Computed values

crystal; case; theory; remark; Bader charge on the Pb atom [e]; M_tot [Bohr magnetons]
lead interstitial in hydrogenated SiCN glass, 39 at.% hydrogen; charge state 0, averaged over the lowest-energy site in each cell; r2SCAN; the glass is a bond-switching model; 0.83; 0